Task: estimate the transition-state theory on r2SCAN+rVV10 result for the reaction Ge-S + HBr → Ge-Br + H-S of one molecule with one Ge-S bond in glassy GeS2 (at a typical Ge–S–Ge linkage of 98°, breaking bond 2.21 Å, target Ge bonded to 4 S, leaving S to 2 Ge) (remark: not checked against measurements; a learned potential made the glass; leaves out any barrier to the bond's final parting; no tunnelling or back reaction).
Answer: log10(A/s⁻¹) at 25 °C (ZPE term included in A) 12.9, log10 of the rate constant in s⁻¹ from the pre-reaction complex at 400 °C 7.6, lg r at 400 °C (reaction frequency r per bond in s⁻¹, gas uptake equilibrated at 1 bar) -3.1, log10(A/s⁻¹) at 400 °C (ZPE term included in A) 12.8, log10 of the rate constant in s⁻¹ from the pre-reaction complex at 900 °C 9.8 and lg r at 900 °C (reaction frequency r per bond in s⁻¹, gas uptake equilibrated at 1 bar) 0.7

Q: What does transition-state theory on r2SCAN+rVV10 give for the reaction B-O + HBr → B-Br + H-O of one molecule with one B-O bond in borophosphosilicate glass with a 3:2:14 molar ratio of boron to phosphorus to silicon (model composition Si28B6P4O75) (for one 1.37 Å B–O bond chosen for a low-energy transition state, attacked B bonded to 3 O, leaving O bonded to 1 B and 1 Si with a bond angle of 118°) (remark: not checked against measurements; the glass is a bond-switching model; the attacked bond doesn't fully break; no tunnelling or back reaction)?
A: The log10(A/s⁻¹) at 900 °C (ZPE term included in A) is 11.6.

Task: estimate the transition-state theory on r2SCAN+rVV10 result for the reaction As-As + HF → As-F + H-As of one molecule with one As-As bond in glassy As2Se3 (at one 2.57 Å bond picked for a low product, with the attacked As bonded to 2 Se and 1 As, and the leaving As to 2 Se and 1 As at angles of 97° and 98° to the bond) (remark: not checked against measurements; a learned potential made the glass; other bonds change too; a higher saddle may lie on the way; no tunnelling or back reaction).
Answer: log10(A/s⁻¹) at 25 °C (ZPE term included in A) 13.8, log10 of the rate constant in s⁻¹ from the pre-reaction complex at 400 °C -0.4, lg r at 400 °C (reaction frequency r per bond in s⁻¹, gas uptake equilibrated at 1 bar) -4.9, log10(A/s⁻¹) at 400 °C (ZPE term included in A) 13.0, log10 of the rate constant in s⁻¹ from the pre-reaction complex at 900 °C 5.0 and lg r at 900 °C (reaction frequency r per bond in s⁻¹, gas uptake equilibrated at 1 bar) -0.3

Task: estimate the transition-state theory on r2SCAN+rVV10 result for the reaction Si-H + HCl → Si-Cl + H2 of one molecule with one Si-H bond in hydrogenated amorphous silicon carbonitride (a-SiCN:H, 21 at.% H, Si46N32C26H28 cell) (one 1.5 Å bond taken as typical, bond lengths at the attacked Si: 1.50 Å to H and 1.82, 1.84, 1.88 Å to C, outgoing H attached to 1 Si) (remark: not checked against measurements; the glass is a bond-switching model; other bonds change too; no tunnelling or back reaction).
Answer: log10(A/s⁻¹) at 25 °C (ZPE term included in A) 14.0, log10(A/s⁻¹) at 400 °C (ZPE term included in A) 13.5 and log10(A/s⁻¹) at 900 °C (ZPE term included in A) 13.4

Task: estimate the transition-state theory on r2SCAN+rVV10 result for the reaction Si-O + HBr → Si-Br + H-O of one molecule with one Si-O bond in fluorosilicate glass (SiOF) with 7% F (modelled as Si36F8O68) (at one 1.62 Å bond picked as typical, with the attacked Si bonded to 4 O, and the leaving O to 2 Si at an angle of 142° to the bond) (remark: not checked against measurements; the glass is a bond-switching model; the highest of 2 saddles; no tunnelling or back reaction).
Answer: log10(A/s⁻¹) at 25 °C (ZPE term included in A) 12.1, log10 of the rate constant in s⁻¹ from the pre-reaction complex at 400 °C -4.8, lg r at 400 °C (reaction frequency r per bond in s⁻¹, gas uptake equilibrated at 1 bar) -8.3, log10(A/s⁻¹) at 400 °C (ZPE term included in A) 11.7, log10 of the rate constant in s⁻¹ from the pre-reaction complex at 900 °C 2.1 and lg r at 900 °C (reaction frequency r per bond in s⁻¹, gas uptake equilibrated at 1 bar) -2.5

Task: estimate the transition-state theory on r2SCAN+rVV10 result for the reaction Si-O + H2 → Si-H + H-O of one molecule with one Si-O bond in glassy MgSiO3 (at one typical 1.73 Å bond of the attacked SiO4 unit, leaving O shared by 2 Si and 1 Mg, its other bonds at 94° and 158° to this one) (remark: not checked against measurements; a learned potential made the glass; other bonds change too; rough, as the saddle's unstable mode wasn't resolved; a higher saddle may lie on the way; no tunnelling or back reaction).
Answer: log10(A/s⁻¹) at 25 °C (ZPE term included in A) 13.8, log10(A/s⁻¹) at 400 °C (ZPE term included in A) 13.5 and log10(A/s⁻¹) at 900 °C (ZPE term included in A) 13.3

Q: What does transition-state theory on r2SCAN+rVV10 give for the reaction Si-Si + HBr → Si-Br + H-Si of one molecule with one Si-Si bond in amorphous SiO_x (x = 1.75) in a supercell of composition Si40O70 (a single Si–Si bond, 2.3 Å, chosen for a low product, whose attacked Si has 3 O and 1 Si nearest neighbours and whose leaving Si has 3 O and 1 Si at angles of 110°, 110° and 111° to it) (remark: not checked against measurements; the glass is a bond-switching model; other bonds change too; no tunnelling or back reaction)?
A: The log10(A/s⁻¹) at 25 °C (ZPE term included in A) is 13.6, the log10 of the rate constant in s⁻¹ from the pre-reaction complex at 400 °C is 4.2, the lg r at 400 °C (reaction frequency r per bond in s⁻¹, gas uptake equilibrated at 1 bar) is -12.4, the log10(A/s⁻¹) at 400 °C (ZPE term included in A) is 13.1, the log10 of the rate constant in s⁻¹ from the pre-reaction complex at 900 °C is 7.8 and the lg r at 900 °C (reaction frequency r per bond in s⁻¹, gas uptake equilibrated at 1 bar) is -4.8.

Q: What does transition-state theory on r2SCAN+rVV10 give for the reaction Si-N + CH3OH → Si-OCH3 + H-N of one molecule with one Si-N bond in amorphous SiOCN with 11 at.% H (Si40O40N18C10H14 model) (one representative bond, r = 1.78 Å, attacked atom Si (neighbors O ×1, N ×2, C ×1), leaving atom N (neighbors Si ×3, angles to the bond 109°/126°)) (remark: not checked against measurements; the glass is a bond-switching model; the attacked bond doesn't fully break; a higher saddle may lie on the way; no tunnelling or back reaction)?
A: The log10(A/s⁻¹) at 25 °C (ZPE term included in A) is 14.0, the log10 of the rate constant in s⁻¹ from the pre-reaction complex at 400 °C is -4.5, the lg r at 400 °C (reaction frequency r per bond in s⁻¹, gas uptake equilibrated at 1 bar) is -12.6, the log10(A/s⁻¹) at 400 °C (ZPE term included in A) is 12.9, the log10 of the rate constant in s⁻¹ from the pre-reaction complex at 900 °C is 2.6 and the lg r at 900 °C (reaction frequency r per bond in s⁻¹, gas uptake equilibrated at 1 bar) is -5.7.

Task: estimate the transition-state theory on r2SCAN+rVV10 result for the reaction Si-C + CH3OH → Si-OCH3 + H-C of one molecule with one Si-C bond in hydrogenated a-SiC containing 42 atom % H (Si40C44H60 supercell) (one 1.91 Å bond selected for a low-lying TS, attacked Si [1 H, 3 C], leaving C [1 H, 3 Si], angles 101°, 103°, 131° to the bond) (remark: not checked against measurements; the glass is a bond-switching model; no tunnelling or back reaction).
Answer: log10(A/s⁻¹) at 900 °C (ZPE term included in A) 12.4